Compound & Symmetry & Functional & Result \\
\hline
Cs$_2$LiAgF$_6$ & P$\bar{3}$m1, no. 164 & r2SCAN meta-GGA & d$_{NN}$(Li–F) 2.05 Å; d$_{NN}$(Ag–F) 2.08 Å; d$_{NN}$(Cs–F) 3.14 Å \\
Ba$_2$Ag$_3$AlSn$_4$ & P$\bar{4}$m2, no. 115 & r2SCAN meta-GGA & d$_{NN}$(Ag–Sn) 2.78 Å; d$_{NN}$(Al–Sn) 2.84 Å; d$_{NN}$(Ba–Sn) 3.60 Å \\
MoAs2 & C2/m & r2SCAN meta-GGA & reflectance at 450 nm 50 %; reflectance at 550 nm 45 %; reflectance at 633 nm 46 %; reflectance at 650 nm 46 % \\
Y2Mn2O7 & Fd-3m & r2SCAN+U shifted to the HSE06 gap & long-wavelength refractive index 2.42; high-frequency dielectric constant 5.85; index of refraction n for 589 nm light 2.61; direct-transition absorption onset at α = 1 × 10⁴ cm⁻¹ 2.69 eV; calculated optical absorption onset relative to E$_g$ 0.05 eV; direct-transition absorption onset at α = 10 × 10⁴ cm⁻¹ 3.19 eV \\
Mo$_2$Rh$_3$Ir$_3$ & Pm, no. 6 & r2SCAN meta-GGA & ρλ figure of merit along the worst transport axis 10.5 ×10⁻¹⁶ Ω m² \\
BaLa$_5$Te$_8$ & I$\bar{4}$, no. 82 & r2SCAN+rVV10 & formation energy from the elements -1.91 eV per atom \\
EuMg$_5$Bi$_2$Sb$_2$ & P$\bar{3}$m1, no. 164 & r2SCAN+rVV10 & volume per atom 28.3 A^3/atom \\
Ta$_5$Si & Cmmm, no. 65 & r2SCAN meta-GGA & mean Ta Bader volume 17.0 Å3; mean Si Bader volume 18.1 Å3 \\
RaNiAtO$_6$ & C2, no. 5 & r2SCAN+U & occupation n_3d per Ni atom 8.0; occupied Ni 3d band center relative to the valence band maximum -3.34 eV; occupation n_6p per At atom 1.5; occupied At 6p band center relative to the valence band maximum -5.78 eV; occupation n_2p per O atom 4.9; occupied O 2p band center relative to the valence band maximum -2.57 eV \\
PtZn$_6$Ga$_{12}$ & R$\bar{3}$, no. 148 & r2SCAN meta-GGA & average Bader charge of Pt -1.05 e; average Bader charge of Zn 0.05 e; average Bader charge of Ga 0.06 e \\
Ti$_4$N$_3$ & Cmmm, no. 65 & r2SCAN meta-GGA & ε′(633 nm) -5.8; optical dielectric constant (imaginary part, 633 nm) 24 \\
Sr$_2$ZrSe$_4$ & Pbam, no. 55 & r2SCAN+rVV10 & effective mass of electrons 0.76 m0 \\
Ca$_3$PdPt$_2$ & Cmmm, no. 65 & r2SCAN meta-GGA & interband part of Im ε(ω) at a photon energy of 0.5 eV 56; interband part of Im ε(ω) at a photon energy of 0.75 eV 45; interband part of Im ε(ω) at a photon energy of 1 eV 52; interband part of Im ε(ω) at a photon energy of 1.25 eV 45; interband part of Im ε(ω) at a photon energy of 1.5 eV 30; interband part of Im ε(ω) at a photon energy of 2 eV 11 \\
MnNi2Ga2 & P-3m1 & r2SCAN meta-GGA & d$_{NN}$(Ni–Ga) 2.40 Å; d$_{NN}$(Mn–Ni) 2.46 Å \\
Rb$_4$Pt$_2$AsP & Amm2, no. 38 & r2SCAN+rVV10 & occupation n_4p per Rb atom 6.0; rubidium 4p band centre (filled states only, Fermi level at zero) -12.41 eV; occupation n_5d per Pt atom 9.1; platinum 5d band centre (filled states only, Fermi level at zero) -2.65 eV; occupation n_4s per As atom 1.7; arsenic 4s band centre (filled states only, Fermi level at zero) -10.28 eV \\
BaSrAgGe & F$\bar{4}$3m, no. 216 & r2SCAN meta-GGA & ratio of absorption cross-section to particle volume for a small sphere suspended in water at wavelengths of 400 to 700 nm 17 μm²/μm³; ratio of absorption cross-section to particle volume for a small sphere suspended in water at wavelengths of 700 to 1350 nm 7.3 μm²/μm³ \\
La$_{11}$Pd$_4$Ag$_9$ & Cmmm, no. 65 & r2SCAN meta-GGA & plasma energy 2.58 eV; rms Fermi velocity ⟨v_F²⟩^(1/2) 2.96 ×10⁵ m/s; electrical resistivity times electron MFP 23.5 ×10⁻¹⁶ Ω m²; lowest Drude plasma frequency 2.05 eV; ω$_p$,max 3.35 eV; resistivity × MFP along the best axis 15.0 ×10⁻¹⁶ Ω m² \\
YScMg & I4mm, no. 107 & r2SCAN meta-GGA & ratio of absorption cross-section to particle volume for a small sphere suspended in water at wavelengths of 400 to 700 nm 23 μm²/μm³; ratio of absorption cross-section to particle volume for a small sphere suspended in water at wavelengths of 700 to 1350 nm 6.7 μm²/μm³ \\
TiTa$_3$Cr$_8$ & P3m1, no. 156 & r2SCAN meta-GGA & ε′(633 nm) 8.9; optical dielectric constant (imaginary part, 633 nm) 39 \\
KPb$_2$CeBr$_8$ & P2/m, no. 10 & r2SCAN+U & net magnetic moment μ 0.08 μB/atom \\
Cs2Sn2Te2Se & C2/m & r2SCAN+rVV10 shifted to the HSE06 gap & calculated optical absorption onset relative to E$_g$ 0.35 eV; direct-transition absorption onset at α = 10 × 10⁴ cm⁻¹ 1.80 eV; α$_{dir}$(589 nm) 31 per μm; theoretical maximum power conversion efficiency of a 0.5 μm thick solar cell from direct absorption 12.8 % \\
CuScS$_2$ & C2/m, no. 12 & r2SCAN meta-GGA & mean Cu Bader volume 13.8 Å3; mean Sc Bader volume 10.1 Å3; mean S Bader volume 25.8 Å3 \\
RbICl6 & C2/c & r2SCAN shifted to the HSE06 gap + spin-orbit coupling & calculated optical absorption onset relative to E$_g$ 0.14 eV; direct-transition absorption onset at α = 10 × 10⁴ cm⁻¹ 2.78 eV; α$_{dir}$(589 nm) 0.00 per μm; theoretical maximum power conversion efficiency of a 0.5 μm thick solar cell from direct absorption 7.8 % \\
Y$_3$Co$_4$Ni$_2$ & P$\bar{6}$m2, no. 187 & r2SCAN meta-GGA & net magnetic moment μ 0.18 μB/atom \\